DFT results

AuTlSb (Pna21), r2SCAN structure, axes c < a < b by r2SCAN+SOC (remark: without dispersion, so weakly bound layers or chains may lie too far apart) → mean Fermi velocity 4.81 ×10⁵ m/s